Calculated properties

DFT-PBEsol predicts that trigonal cadmium zinc oxide Cd5ZnO6 (P-3m1, No. 164) has an a-axis length of 3.267 Å, a unit cell dimension c of 16.13 Å, a crystallographic density Dx of 8.056 g/cm³, a mean nearest-neighbor separation of 2.303 Å, a shortest Zn–neighbor distance in the first coordination shell of 2.196 Å and a longest Zn bond length in the first coordination shell of 2.196 Å.